Calculated properties

a-SiO<sub>2</sub> (4.1 OH/nm²), H2O adsorbed on a full inhibitor layer of HCOOH (bound by HCOOH + OH* → CHO2* + H2O; 4.1 per nm²), simulation cell cross-section 1.45 nm²
functional: transition-state theory on rev-vdW-DF2//r²SCAN+rVV10
remark: r2SCAN+rVV10 missed its lab check on layers' densities and losses; one patch of a glass that a learned potential made; the reference surface relaxed to a lower form; the slab has a lower form
Arrhenius activation energy of molecular desorption (250 °C): 0.39 eV
log10 of the rate constant of molecular desorption in s⁻¹ (150 °C): 10.2
log10 of the rate constant of molecular desorption in s⁻¹ (250 °C): 11.2
log10 of the rate constant of molecular desorption in s⁻¹ (350 °C): 11.7
log10 of the rate constant of molecular desorption in s⁻¹ (450 °C): 12.2